InP:Ge (F-43m, N_Ge = 6.1×10²⁰ cm⁻³, 3.12% of P sites), periodic array of neutral dopants, at the undoped r2SCAN+rVV10 lattice, no spin-orbit coupling | DFT-r2SCAN (remark: not checked against measurements) | relative band velocity at EF (doped/undoped, with the dopant-array band-folding correction) 1 | unfolded-band spectral weight at kF 70 % | Ge character of the band at the Fermi surface 12 % | projected weight of the undoped band on the atom to be replaced, at the Fermi surface 2.3 %
GaAs (F-43m) with Se on 3.7% of the As sites (8.1×10²⁰ cm⁻³), periodic array of neutral dopants, at the undoped r2SCAN lattice, no spin-orbit coupling | LAK on r2SCAN geometries (remark: not checked against measurements) | relative band velocity at EF (doped/undoped, with the dopant-array band-folding correction) 0.96 | unfolded-band spectral weight at kF 94 % | Se character of the band at the Fermi surface 4.5 % | projected weight of the undoped band on the atom to be replaced, at the Fermi surface 1.4 %
Al-doped 3C-SiC (F-43m) with 3.7% of the Si sites substituted (1.8×10²¹ cm⁻³), periodic array of neutral dopants, at the undoped r2SCAN lattice, no spin-orbit coupling | LAK on r2SCAN geometries (remark: not checked against measurements) | relative band velocity at EF (doped/undoped, with the dopant-array band-folding correction) 0.90 | unfolded-band spectral weight at kF 85 % | Al character of the band at the Fermi surface 3.8 % | projected weight of the undoped band on the atom to be replaced, at the Fermi surface 1.0 %
B-doped 3C-SiC (F-43m) with 3.12% of the C sites substituted (1.5×10²¹ cm⁻³), periodic array of neutral dopants, at the undoped r2SCAN lattice, no spin-orbit coupling | LAK on r2SCAN geometries (remark: not checked against measurements; its carriers are neither clearly free nor bound) | band velocity relative to the undoped band's (corrected for the array's band folding, valence band, at the level that one hole per dopant would reach) 0.97 | spectral weight retained by the unfolded valence band at the level one hole per dopant would reach 61 % | share of the band on B (valence band, at the level that one hole per dopant would reach) 15 % | share of the band on the replaced atom before doping (valence band, at the level that one hole per dopant would reach) 2.3 %
P-substituted 4H-SiC (P63mc, dopant concentration 7.6×10²⁰ cm⁻³, 1.56% of Si positions), periodic array of neutral dopants, site beside 4 C (quasi-cubic), at the undoped r2SCAN lattice, site symmetry 3m, no spin-orbit coupling | HSE06 on r2SCAN geometries (remark: not checked against measurements; another form is close in energy, and other methods may prefer it) | relative band velocity at EF (doped/undoped, with the dopant-array band-folding correction) 0.96 | unfolded-band spectral weight at kF 97 % | P character of the band at the Fermi surface 4.2 % | projected weight of the undoped band on the atom to be replaced, at the Fermi surface 1.0 %
4H-SiC (P63mc) with Ga on 1.56% of the Si sites (7.6×10²⁰ cm⁻³), periodic array of neutral dopants, site beside 4 C (hexagonal), at the undoped r2SCAN lattice, site symmetry 3m, no spin-orbit coupling | LAK on r2SCAN geometries (remark: not checked against measurements; another form is close in energy, and other methods may prefer it) | relative band velocity at EF (doped/undoped, with the dopant-array band-folding correction) 0.92 | unfolded-band spectral weight at kF 71 % | Ga character of the band at the Fermi surface 5.1 % | projected weight of the undoped band on the atom to be replaced, at the Fermi surface 0.4 %
Ge (Fd-3m) with Pb on 1.56% of the Ge sites (6.8×10²⁰ cm⁻³), periodic array of neutral dopants, at the undoped r2SCAN lattice, no spin-orbit coupling, conduction band edge taken at L | DFT-r2SCAN (remark: not checked against measurements) | conduction band velocity normalized to the undoped band's at the level one electron per dopant would reach (corrected for the dopant array's band folding) 1 | spectral weight of the unfolded conduction band at the level corresponding to one electron per dopant 98 % | Pb character of the conduction band at the Fermi level corresponding to one electron per dopant 1.2 % | pre-doping CB weight on the replaced atom at EF for 1 e⁻ per dopant 1.6 %
arsenic-doped SnO2 (space group P42/mnm) with 6.25% of the tin substituted (1.7×10²¹ dopant atoms/cm³), periodic array of neutral dopants, at the undoped r2SCAN lattice, no spin-orbit coupling | HSE06 on r2SCAN geometries (remark: not checked against measurements; the mass is rough, as the band is strongly mixed) | relative band velocity at EF (doped/undoped, with the dopant-array band-folding correction) 1
InGaZnO4:Hf (R3m) at a doping concentration of 7.7×10²⁰ cm⁻³ (6.25% of In replaced), crystal with Ga and Zn in separate layers, periodic array of neutral dopants, at the undoped r2SCAN lattice, site symmetry 3m, no spin-orbit coupling | TASK on r2SCAN geometries (remark: not checked against measurements; another form is close in energy, and other methods may prefer it) | relative band velocity at EF (doped/undoped, with the dopant-array band-folding correction) 0.99 | unfolded-band spectral weight at kF 99 % | Hf character of the band at the Fermi surface 0.6 % | projected weight of the undoped band on the atom to be replaced, at the Fermi surface 1.7 %
Ge (Fd-3m) with P on 0.463% of the Ge sites (2.0×10²⁰ cm⁻³), periodic array of neutral dopants, at the undoped r2SCAN lattice, no spin-orbit coupling, conduction band edge taken at L | DFT-r2SCAN (remark: not checked against measurements) | relative band velocity at EF (doped/undoped, with the dopant-array band-folding correction) 0.98 | unfolded-band spectral weight at kF 94 % | P character of the band at the Fermi surface 1.8 % | projected weight of the undoped band on the atom to be replaced, at the Fermi surface 0.5 %
3C polytype of SiC (F-43m) in which antimony substitutes for 1.56% of the silicon atoms (7.6×10²⁰ dopants per cm³), periodic array of neutral dopants, at the undoped r2SCAN lattice, no spin-orbit coupling | HSE06 on r2SCAN geometries (remark: not checked against measurements) | relative band velocity at EF (doped/undoped, with the dopant-array band-folding correction) 1 | unfolded-band spectral weight at kF 99 % | Sb character of the band at the Fermi surface 4.7 % | projected weight of the undoped band on the atom to be replaced, at the Fermi surface 1.1 %
antimony-doped SnO2 (space group P42/mnm) with 4.17% of the tin substituted (1.1×10²¹ dopant atoms/cm³), periodic array of neutral dopants, at the undoped r2SCAN lattice, no spin-orbit coupling | TASK on r2SCAN geometries (remark: not checked against measurements) | relative band velocity at EF (doped/undoped, with the dopant-array band-folding correction) 1.01 | unfolded-band spectral weight at kF 90 % | Sb character of the band at the Fermi surface 9.7 % | projected weight of the undoped band on the atom to be replaced, at the Fermi surface 2.3 %
4H-SiC (P63mc) with Ga on 2.08% of the Si sites (1.0×10²¹ cm⁻³), periodic array of neutral dopants, site beside 4 C (hexagonal), at the undoped r2SCAN lattice, site symmetry 3m, no spin-orbit coupling | LAK on r2SCAN geometries (remark: not checked against measurements; another form is close in energy, and other methods may prefer it) | relative band velocity at EF (doped/undoped, with the dopant-array band-folding correction) 0.88 | unfolded-band spectral weight at kF 82 % | Ga character of the band at the Fermi surface 4.4 % | projected weight of the undoped band on the atom to be replaced, at the Fermi surface 0.6 %
SiGe:B (F-43m, N_B = 2.2×10²⁰ cm⁻³, 0.926% of Si sites), ordered alloy, periodic array of neutral dopants, at the undoped r2SCAN lattice, no spin-orbit coupling | TASK on r2SCAN geometries (remark: not checked against measurements) | relative band velocity at EF (doped/undoped, with the dopant-array band-folding correction) 1 | unfolded-band spectral weight at kF 99 % | B character of the band at the Fermi surface 0.7 % | projected weight of the undoped band on the atom to be replaced, at the Fermi surface 0.4 %
ZnO (hexagonal, P63mc) with 2.78% Br occupancy on the O site (1.2×10²¹ cm⁻³), periodic array of neutral dopants, at the undoped r2SCAN lattice, no spin-orbit coupling | TASK on r2SCAN geometries (remark: not checked against measurements) | relative band velocity at EF (doped/undoped, with the dopant-array band-folding correction) 1 | unfolded-band spectral weight at kF 96 % | Br character of the band at the Fermi surface 1.1 % | projected weight of the undoped band on the atom to be replaced, at the Fermi surface 1.5 %
c-Si (Fd-3m) at a substitutional B doping level of 3.9×10²⁰ cm⁻³ (atomic fraction 0.781%), periodic array of neutral dopants, at the undoped r2SCAN lattice, no spin-orbit coupling | TASK on r2SCAN geometries (remark: not checked against measurements) | relative band velocity at EF (doped/undoped, with the dopant-array band-folding correction) 1 | unfolded-band spectral weight at kF 99 % | B character of the band at the Fermi surface 1.4 % | projected weight of the undoped band on the atom to be replaced, at the Fermi surface 0.8 %